Calculated properties

a-InGaZnO₄ (cooling rate 270 K/ps), Zn atom (bonded to 4 O; 3.87 Å from the defect) at an O vacancy (charge 0; the missing O was bonded to 1 In, 2 Ga and 1 Zn; nearest metals In at 1.2 Å, Ga at 1.7 Å, Ga at 2.3 Å, Zn at 2.6 Å and In at 3.6 Å) | r2SCAN (remark: not checked against measurements; a learned potential made the glass; with the core hole its sign may differ) | ΔE_B(Zn 1s, initial state) with respect to the pristine-film Zn average: -0.03 eV | initial-state zinc 1s core-electron binding energy minus that of the same atom without the defect: 0.11 eV